Calculated properties

We ran rev-vdW-DF2 on surface decomposition of SiClI2* to SiClI* + I* on the Si termination of tetragonal-phase WSi2(112) (remark: not checked against measurements) and found that its energy of reaction with all species adsorbed separately is -0.52 eV.
We ran rev-vdW-DF2 on an ordered monolayer of the sulfonic acid C12H26O3S (R-SO3H → RSO3* + ½ H2, R = dodecyl) on clean Cu(111) single-crystal surface (remark: this kind of calculation missed its lab check) and found that its optimal packing density among 3.64, 4.55 and 5.21 (lowest energy per molecule) is 4.55 molecules/nm².
We ran (RPA+rSE)@PBEsol//r2SCAN+rVV10 on the reaction HF(g) → HF(surface, split or whole) on rearranged form of bare monoclinic HfO2(001), after adsorbing 5.7 HF per nm² (1.05 nm² cell) (remark: not checked against measurements; a rebuilt layer, which a real surface needn't reach; rSE may overbind here) and found that its mean reaction energy between zero coverage and this coverage is -2.27 eV.
We ran HISS on interstitial F in amorphous In-Ga-Zn oxide (In:Ga:Zn = 5:1:6) (at a site where it rests at charge -1 as a fluoride ion, with F bonded to Zn at 2.07 Å, Zn at 2.11 Å, In at 2.20 Å, Fermi level at the conduction band minimum, against ½F2) (remark: a learned potential made the glass; not checked against measurements; one site in one model) and found that its formation energy in charge state -1 is -3.90 eV.
We ran B3LYP-D4/C-PCM on the intermediate in the aqueous cleavage of the Si-Si bond of Si(OH)3-SiH3 (a cluster model of silicon) by HF2⁻ (no further explicit waters, etchant at 1 mol/L, associative path; at this point: adduct) and found that its Si–Si(leaving group) distance is 2.356 Å, its Si-F bond length (entering group) is 1.776 Å and its angle of the new bond relative to the bond to the leaving group is 87 degrees.
We ran PBEsol ΔSCF on r2SCAN+rVV10 geometries on a surface W atom (bonded to 10 W, and to C of the adsorbate; 0.1 Å above the adsorbate-free surface's top heavy atom; one of 2 alike) beside the adsorbed product of the step CoCp(CO)2 → Co(C5H5)(CO)* + CO* on uncovered (110) face of tungsten (at a coverage of 0.88/nm²) (remark: its lab check passed, but had no case like this; the product may have lower forms) and found that its W 4f7/2 binding energy (referenced to the Fermi level, calibrated to one measured line) is 31.19 eV and its W 4f7/2 core-level shift with respect to the substrate line is -0.20 eV.
When the C_Al–F_O pair in alpha-Al2O3 (space group R-3c) (charge 0, C1 symmetry, local vibrational mode: the 2nd highest of 2) is calculated with DFT (r2SCAN) (remark: its lab check passed, but had no case like this; may lie within the host's longitudinal optical band), the harmonic wavenumber shift Δν for ¹⁸O-for-¹⁶O substitution at a neighboring oxygen atom is -4.9 cm⁻¹.
When Sc(CH3NC(CH3)NCH2) adsorbed on Al/Sc-terminated Al3Sc(111) precovered with 12.1 N per nm² (1.16 nm² cell) is calculated with optB88-vdW//rev-vdW-DF2 (remark: the same calculation in rev-vdW-DF2 missed its lab check on clean surfaces; the surface itself rearranges; the layer rearranges into a lower form than its reference; the layer has a lower arrangement that the search missed; may include a further rebuilding of the surface; it binds differently on the clean surface), the E_ads − E_ads(clean surface), positive if weaker is -2.89 eV.
When SrAg4Sb2 (strontium silver antimonide) (space group R-3m) (DFT-r2SCAN optimised crystal structure) is calculated with LAK + Boltzmann transport with a constant mean free path (remark: the same calculation in r2SCAN missed its lab check; the mean Hall coefficient's sign depends on the scattering that is assumed), the ordinary RH at 295 K (H ∥ a, low-field limit, negative if electron-like) is -46.7 ×10⁻¹⁰ m³/C, the low-field ordinary Hall coeff. (295 K, B ∥ c, n-type negative) is 43.7 ×10⁻¹⁰ m³/C and the direction-averaged ordinary low-field Hall coefficient RH at 295 K (negative for electrons) is -16.6 ×10⁻¹⁰ m³/C.
We ran HSE06 on r2SCAN+rVV10 geometries on wz-GaN with Sc on 16.7% of all cation sites, added plane by plane to adjacent (0001) layers (relaxed lattice, Ga40Sc8N48 simulation cell) (remark: this method missed its lab check) and found that its calculated Eg (counting any defect levels) is 3.4 eV.
When an O atom (bonded to 1 In, 2 Ga and 1 Zn at 1.89 to 2.34 Å) in amorphous InGaZnO4 of low density (4.75 g/cm³) (defect-free, quenched sample 8) is calculated with LAK on r2SCAN geometries (remark: such values missed their lab check; a learned potential made the glass), the C_Q(¹⁷O) is 3.76 MHz.
We ran RPBE//rev-vdW-DF2 on cleavage of CH3N(CH2)CHC(CH2)O* into CH3NCHC(CH2)O* and CH2* on δ-Ni2Si(100) terminated by Ni (axis convention b < a < c) and found that its forward activation barrier from the adsorbed reactant is 1.14 eV.